Simulation summary

Q: What does hybrid DFT (HSE06) give for Cd2 Se3 Zn1 (space group I212121)?
A: The enthalpy of formation is -0.7 eV/atom.

Task: estimate the MACE-MPA-0 (machine-learned potential) result for Pb4CdS3Se2 (space group I4mm).
Answer: enthalpy of formation -0.5 eV/atom

Q: What does DFT (r2SCAN) give for Au1 Ti1 Zr1 (space group I4mm)?
A: The enthalpy of formation is -0.4 eV/atom.

Q: What does DFT (r2SCAN) give for ordered CsAuTe2.5Se0.5 (space group C2)?
A: The enthalpy of formation is -0.5 eV/atom.

Task: estimate the DFT (PBEsol) result for BaRhSi3 (space group I4mm).
Answer: enthalpy of formation -0.6 eV/atom

Task: estimate the DFT (PBEsol) result for Mg2HfIn (space group P4/mmm).
Answer: enthalpy of formation -0.1 eV/atom

Task: estimate the rev-vdW-DF2 result for Ag2 La1 Y3 (space group P4/mmm) (remark: doubtful: it includes the strain energy of another functional's geometry).
Answer: enthalpy of formation -0.2 eV/atom

Task: estimate the BEEF-vdW result for C4 Mo3 Nb5 (space group Cm).
Answer: enthalpy of formation -0.4 eV/atom

Q: What does r2SCAN+SOC give for NbTe (space group P63/mmc)?
A: The enthalpy of formation is -0.2 eV/atom.

Q: What does OFR2 give for Ga1 Mg1 Pt6 (space group P4/mmm)?
A: The enthalpy of formation is -0.5 eV/atom.

Task: estimate the DFT (r2SCAN) result for ordered HgS0.25Se0.5Te0.25 (space group R3m).
Answer: enthalpy of formation -0.2 eV/atom

Task: estimate the hybrid DFT (HSE06) result for Ni1 O6 Ru1 Sr1 (space group P312).
Answer: enthalpy of formation -1.2 eV/atom